Computed values

Compound  Space group  Case  Theory  Remark  Highest optical phonon frequency at Γ [cm-1]
InGaPSb  R3m  -  PET-MAD-S 1.6 (machine-learned potential)  without LO-TO splitting  344
ordered Ta₀.₅Nb₀.₅P  Pmm2  -  PET-OMat-S (machine-learned potential)  without LO-TO splitting  387
SnGe₂Si₃N₈  R3̄m  -  DFT-r2SCAN  without LO-TO splitting  895
TaW5  Cmmm  -3.6% uniaxial strain along [001], other dimensions held  DFT-PBEsol  without LO-TO splitting  247
GaCl3  P-1  at 1.5 GPa  r²SCAN+D3(BJ)  without LO-TO splitting  452
MgTlO₆Br  P312  -  MACE-MPA-0 (machine-learned potential)  without LO-TO splitting  547
ε-Ti₂N  -  +1.5% strain along the [110] axis, no transverse cell relaxation  DFT-r2SCAN  without LO-TO splitting  634
SnSi3  P3m1  -  DFT-PBEsol  without LO-TO splitting  464